Calculated properties

When a Fe atom occupying a Co lattice site in Sr₃CoC₃N₃ [P6₃/m] (1 of 4 replaced) is calculated with HSE06, the calculated widest gap near the Fermi level is 0.848 eV, the calculated gap between filled and empty levels is 0.464 eV, the net spin moment of the cell is 1 μB and the largest spin moment on one atom is 1.081 μB.
We ran r²SCAN+SOC on a neutral Au vacancy defect (next to 2 Ag and 10 Au) in Au₇Ag₂ [P3̄1m] (27-site supercell) (remark: doubtful) and found that its density of states within about 0.4 eV of the Fermi level is 0.329 states/eV per atom.
We ran PBEsol on a (010)-oriented surface of Ca₄AuAgN₂ [Amm2] (film thickness 5.3 Å) and found that its surface energy is 1.2 J/m².
When ScPd4ZnInGa [Immm] is calculated with MS1 (remark: doubtful: it includes the strain energy of another functional's geometry), the formation energy is -0.7 eV per atom.
When Ag₂HPO₄ [P3₁12] is calculated with HSE06, the formation energy is -1.3 eV per atom.
We ran r²SCAN+SOC on a (100)-oriented surface of RhCuSe₄ [P2/m] (film thickness 19.2 Å) (remark: doubtful: it includes the strain energy of another functional's geometry) and found that its surface energy is 0.5 J/m².
We ran LDA on the (11-20) surface of Pb2STe [R3m] (8.5 Å film) and found that its electron affinity is 3.8 eV.
We ran r²SCAN+D4 on a neutral H vacancy defect (site 1 of 2) in LiH₃O₂ [C2/m] (48-atom cell, μi = μi(pure element)) (remark: doubtful: it includes the strain energy of another functional's geometry) and found that its formation energy is 3.1 eV.